First-principles data

Within SOGGA, orthorhombic RuTiW2 (Immm, orthorhombic) is found to have an energy of formation of -0.17 eV per atom.